Computed values

Task: estimate the HSE06, with the vacuum from r2SCAN+rVV10 result for the (001) facet of Al2Cl8Hg3I16Sn6 (P-1).
Answer: E_vac − E_CBM (HSE06, most stable face) 5.58 eV